First-principles data

Task: estimate the r2SCAN with HSE06 band edges result for TiGe$_2$ on a ZnS(001) substrate (remark: this method failed a lab check: a barrier's change between two contacts on one III–V crystal; this method failed a lab check: a barrier's change between two nitrides or other such compounds on Si or Ge).
Answer: electron barrier 1.21 eV and hole barrier 2.15 eV

Task: estimate the r2SCAN+rVV10 result for F-43m AlSb(110) on F-43m ScPtSb(110).
Answer: work of separation 1.83 J/m², shortest distance across 2.70 Å and interface dipole -0.0180 eV